{"compound": "Mo monomer on Cu(111) with a quarter of the first-layer atoms replaced by Bi", "method": "r2SCAN+rVV10", "remark": "this method missed its lab check on metal adatoms; the adatom is metastable, as it's lower once it enters or rearranges the surface; functionals disagree on its spin; the added element's arrangement is assumed", "adatom adsorption energy, E_ads = E(slab+atom) − E(slab) − E(atom) [eV]": -2.540}